Computed values

compound	space group	method	result
AsP	P3m1, No. 156	r2SCAN+rVV10	interband onset 1.79 eV; sunlight absorbed by an opaque piece 68 %; daylight through a 10 nm film 52 %; width of hyperbolic range 0.00 eV; mean interband ε2 from 800 to 2500 nm 0.00
strontium diazenide	I4/mmm, No. 139	DFT (r2SCAN)	interband onset 0.69 eV; plasmonic quality −ε1/ε2 at 633 nm 0.83; sunlight absorbed by an opaque piece 52 %; daylight through a 10 nm film 52 %; width of hyperbolic range 0.49 eV; mean interband ε2 from 800 to 2500 nm 10